r2SCAN ΔSCF gives an O atom (neighbours Zn at 1.98 Å (which has 5 O), Zn at 1.99 Å (4 O), Zn at 2.04 Å (4 O), In at 2.05 Å (5 O)) in amorphous InGaZnO4 of low density (5.53 g/cm³) (defect-free, quenched sample 8) (remark: not checked against measurements; a learned potential made the glass) a XPS chemical shift ΔE$_b$ of the O 1s level relative to its mean in the defect-free film of -0.02 eV.